DFT results

r2SCAN gives a sheet of VPtSe3Te (remark: doubtful: the average over energy may be far from the value at the Fermi level itself, and can even change the other way) a mean density of states in a window of roughly ±0.4 eV centred on EF of 0.186 states/eV per atom and a spin polarization near the Fermi level of 43.10 %.
HISS gives a sheet of Pt3Se4Te2 a computed widest band gap in the vicinity of the Fermi level of 1.698 eV and a computed energy gap between occupied and unoccupied states of 1.698 eV.
LDA predicts that sulfur replacing oxygen in tetragonal ScOF (P4_12_12) (1 in 16) (remark: doubtful: it includes the strain energy of another functional's geometry) has an energy of substitution of 4.41 eV.
LDA predicts that a neutral hydrogen interstitial defect in cubic Ca6MoO8 (Fm-3m) (30-atom cell, from the pure elements) (remark: doubtful: it includes the strain energy of another functional's geometry) has an energy of formation of 1.14 eV.
HISS gives B substituting for C in MoMnGaC (P63mc) (1 in 8) a total spin moment ms of the cell of 21.26 Bohr magnetons and a maximum local spin moment of 3.456 Bohr magnetons.
PBEsol predicts that a neutral platinum vacancy defect (site 1 of 4) in tetragonal Mn2Pt9Pd (P4/mmm) (48-atom cell) has a mean density of states in a window of roughly ±0.4 eV centred on EF of 1.081 states/eV per atom, a spin polarization near the Fermi level of 19.97 % and a maximum local spin moment of 3.748 Bohr magnetons.
BEEF-vdW gives neutral interstitial platinum in monoclinic Ba2CaPt7B2 (C2/m) (36-atom cell) a mean density of states in a window of roughly ±0.4 eV centred on EF of 0.287 states/eV per atom.
PBEsol gives magnesium replacing vanadium in monoclinic ZnV2O6 (C2) (1 in 8) a lattice parameter along the a axis of 9.823 angstrom, a b-axis length of 3.578 angstrom, a unit-cell edge length c of 6.869 angstrom, a mean dopant–neighbour distance over the 2 closest atoms of 1.961 angstrom and a lattice volume change on a per-atom basis of 0.211 %.
r²SCAN+SOC gives tetragonal SrIrSi (P4/nmm) an E_form of -0.81 eV/atom.
MACE-MPA-0 (machine-learned potential) predicts that lead replacing gallium in tetragonal Hf4FeGa (P4/mcc) (1 in 4) has an energy of substitution of 1.18 eV.
HSE06 predicts that the (100) face of tetragonal Sc3SiN (P4/mbm) (6.0 Å film) has a work function of 2.65 eV.
PET-OMat-S (machine-learned potential) gives rhombohedral Sc4Pt3Ga (R-3m) an E_form of -1.07 eV/atom.